DFT results

1. CdI2-type HfS2, isolated sheet, N = 2 layers: LAK valence band maximum below the vacuum level 6.85 eV